Computed values

* rutile titania [P42/mnm], substitutional Mg impurity at the Ti site, charge -1, spin 1/2, about Cs symmetry, nucleus: Ti with 6 O at 1.84 to 2.08 Å, 2.08 Å from the atom with the most spin: HSE (remark: this charge is never the stable one) ⁴⁷Ti hyperfine matrix eigenvalue with the smallest absolute value 3.13 MHz, principal value of A(⁴⁷Ti) with the second-largest magnitude 3.53 MHz, ⁴⁷Ti principal hyperfine coupling constant (largest in magnitude) 3.83 MHz, core-polarization contribution to the ⁴⁷Ti isotropic hyperfine coupling -0.98 MHz